crystal, space group, system, theory, remark, ΔHf [eV atom⁻¹]
Ag3AuSn, "Cm, no. 8", -, DFT (r2SCAN), -, -0.02
Ti2NiB2, "Cmmm, no. 65", -, RPA@r2SCAN, -, -0.76
InGaPSb, Cc, -, PET-OMat-S (machine-learned potential), -, -0.19
SnPbGeSi, "I212121, no. 24", -, hybrid DFT (HSE06), doubtful: it includes the strain energy of another functional's geometry, 0.20
W2MoGeC4, P3m1, -, RPA@r2SCAN, -, 0.58
Sr2HfSnO6, "C2/m, no. 12", -, DFT (PBEsol), -, -2.88
Cd6SeTe5, "Pmm2, no. 25", -, PET-MAD-S 1.6 (machine-learned potential), -, -0.61
Rb2BaThSe4, "P2/m, no. 10", -, rev-vdW-DF2, doubtful: it includes the strain energy of another functional's geometry, -1.72
Pd2AgCu3, "P4/mmm, no. 123", -, DFT (PBEsol), -, -0.06
NaGeP, R3m, -, optB88-vdW, -, -0.34
LuTiAl6, "P4/mmm, no. 123", -, DFT (PBEsol), -, -0.41
CuAg2Al3S6, C2, -, DFT (r2SCAN), -, -0.91
CdZnGeSe4, "I-4, no. 82", -, optB88-vdW, doubtful: it includes the strain energy of another functional's geometry, -0.45
Sn2Pb2SSe3, "R3m, no. 160", -, revTPSS, -, -0.53
PbHg4Se5, "Imm2, no. 44", -, hybrid DFT (HSE06), -, -0.32
Ba2Cu2HfSe4S, "Cm, no. 8", -, WC, doubtful: it includes the strain energy of another functional's geometry, -1.39
Cu5In, "R32, no. 155", -, r2SCAN+SOC, -, 0.03
Rb4HCl2Br, "P2/m, no. 10", -, vdW-DF3-opt2, doubtful: it includes the strain energy of another functional's geometry, -1.61
Ti3GaC, "Cmcm, no. 63", -, r2SCAN+SOC, -, -0.79
Mg2YCo2, "I4/mmm, no. 139", -, PET-OMat-S (machine-learned potential), -, 0.03
ZnSbO2I, "P21/m, no. 11", -, DFT (LDA), doubtful: it includes the strain energy of another functional's geometry, -1.27
L12 TaRh3, -, -, DFT (PBEsol), -, -0.62
AsS5F, "P1, no. 1", -, DFT (LDA), doubtful: it includes the strain energy of another functional's geometry, -0.44
Sc3CuNi2, "P4/mmm, no. 123", -, DFT (r2SCAN), -, -0.42
ZrHfTiO, "Immm, no. 71", -, DFT (r2SCAN), -, -1.52
Al4BSb5, "R3m, no. 160", -, TM, doubtful: it includes the strain energy of another functional's geometry, 0.16
Nb3C2, "P-3m1, no. 164", -, PET-MAD-S 1.6 (machine-learned potential), -, -0.64
Cs2Na2SeTe, "P4mm, no. 99", -, WC, doubtful: it includes the strain energy of another functional's geometry, -1.06
Zr3SSe5, "P3m1, no. 156", -, DFT (LDA), doubtful: it includes the strain energy of another functional's geometry, -1.38
MgZnZr2Bi2, Imma, -, DFT (PBEsol), -, -0.35
SnPtS4, "P3m1, no. 156", 2 + 2 superlattice, r2SCAN+D3(BJ), -, -0.53
La2PdSi3, "Pmm2, no. 25", -, hybrid DFT (HSE06), -, -0.99